Calculated properties

PET-OMAD-S (machine-learned potential) run on (001)-oriented Pt2La5 surface [No. 15], 3.6 Å thin film (remark: doubtful) finished: E_surf = 0.90 J/m²
PBEsol run on Bi4Ga4CdS [No. 8], Ge_Ga defect (site 4 of 4), 1 out of 12 finished: calculated electronic gap between occupied and empty levels = 0.000 eV
HISS run on SiSSe [No. 12], As_S defect, 6.25% As doping finished: calculated largest energy gap near the Fermi level = 2.132 eV, calculated electronic gap between occupied and empty levels = 2.132 eV, net magnetic moment of the simulation cell (spin only) = 1 Bohr magnetons, maximum atom-resolved spin moment = 0.407 Bohr magnetons
r2SCAN+D3(BJ) run on NbSn3S8 [P2/m], sheet, 2 layers (remark: doubtful: the cells may differ in a second way, such as a distortion that only some of them made, so their differences needn't come from the stated change) finished: near-Fermi-level density of states (DOS, window half-width ≈ 0.2 eV) = 0.172 states/eV per atom
PET-MAD-S 1.6 (machine-learned potential) run on Mo3CrC2N2 [No. 156], N_C^{0} defect (next to 6 Mo), 32-atom host supercell, chemical potentials taken from the elemental phases finished: energy of formation = -0.96 eV
MS1 run on Heusler NbNi2Ga [Fm-3m], (110) surface, 4.2 Å film finished: near-Fermi-level density of states (DOS, window half-width ≈ 0.2 eV) = 0.734 states/eV per atom
rev-vdW-DF2 run on AgNCO [No. 63], V_N^{0} defect, supercell size: 32 atoms (remark: doubtful: the moment doesn't fit the electron count, so bands are partly filled on this k-mesh) finished: net magnetic moment of the simulation cell (spin only) = 0.782 Bohr magnetons, maximum atom-resolved spin moment = 0.126 Bohr magnetons
r2SCAN run on (001)-oriented RhCa3Sr surface [No. 2], 21.1 Å thin film finished: E_vac − EF = 2.61 eV